DFT results

Formula, Symmetry, Case, Functional, Remark, Result
PtMgCuSb, F-43m, -, N12, -, density of states within about 0.2 eV of the Fermi energy 0.261 states/eV per atom; mean Fermi speed 5.862 10⁵ m/s
Zn3AuZr4, P4/mmm, -, DFT-PBEsol, -, density of states within about 0.2 eV of the Fermi energy 0.635 states/eV per atom; polycrystalline shear modulus in the Voigt-Reuss-Hill approximation 35.49 GPa; VRH Young's modulus 97.20 GPa; single-crystal elastic constant C11 145.2 GPa; single-crystal elastic constant C12 104.8 GPa; single-crystal elastic constant C13 118.5 GPa
AuSr2, Pnnm, -, DFT (LDA), -, density of states within about 0.2 eV of the Fermi energy 0.570 states/eV per atom
Hf2ZrTiN4, Cmmm, -, r²SCAN-L, "doubtful: the k-mesh, or the interpolation on it, may be too coarse", density of states within about 0.2 eV of the Fermi energy 0.401 states/eV per atom
HfNbC2, R3m, on the lattice of TiNbC2, PBEsol+SOC, -, density of states within about 0.2 eV of the Fermi energy 0.448 states/eV per atom; mean Fermi speed 3.273 10⁵ m/s
Sc2Zr3N4, P-3m1, -, DFT-r2SCAN, "doubtful: the k-mesh, or the interpolation on it, may be too coarse", density of states within about 0.2 eV of the Fermi energy 0.347 states/eV per atom
Ni3PtGe2, P4mm, -, rSCAN, -, density of states within about 0.2 eV of the Fermi energy 0.222 states/eV per atom
Ni5Pt, Cmmm, -, DFT-r2SCAN, -, density of states within about 0.2 eV of the Fermi energy 1.246 states/eV per atom; spin polarisation in the vicinity of the Fermi level -74.47 %; maximum local spin moment 0.854 μ_B
ordered CdSn0.5Si0.5As2, I-42m, "ε_[100] = +1.2%, uniaxial", BEEF-vdW, -, density of states within about 0.2 eV of the Fermi energy 0.154 states/eV per atom; strain energy 0.426 meV per atom; uniaxial stress (tension positive) 0.462 GPa
Ta3Ti2, C2/m, -, DFT-HSE06, -, density of states within about 0.2 eV of the Fermi energy 0.995 states/eV per atom; polycrystalline shear modulus in the Voigt-Reuss-Hill approximation 56.74 GPa; VRH Young's modulus 152.9 GPa; ν_H 0.347; polycrystalline longitudinal elastic wave velocity v_l 4.505 km s⁻¹; S-wave velocity of the polycrystalline material 2.181 km s⁻¹
TaS2, R-3m, "ε_[1-100] = -0.8%, uniaxial", rVV10, -, density of states within about 0.2 eV of the Fermi energy 0.534 states/eV per atom; mean Fermi speed 4.975 10⁵ m/s; strain energy 0.572 meV per atom; uniaxial stress (tension positive) -1.169 GPa
AlIrY, P-62m, -, TM, -, density of states within about 0.2 eV of the Fermi energy 0.755 states/eV per atom
Al2ZnNiIr2Ti3, Amm2, -, DFT-HSE06, -, density of states within about 0.2 eV of the Fermi energy 0.385 states/eV per atom
AlRhW, P3112, -, AM05+SOC, -, density of states within about 0.2 eV of the Fermi energy 0.583 states/eV per atom
RuPtAl2, Pmmm, -, optB88-vdW, -, density of states within about 0.2 eV of the Fermi energy 0.216 states/eV per atom; mean Fermi speed 7.787 10⁵ m/s
HfPtRhIn, F-43m, -, rSCAN, -, density of states within about 0.2 eV of the Fermi energy 0.532 states/eV per atom; mean Fermi speed 5.548 10⁵ m/s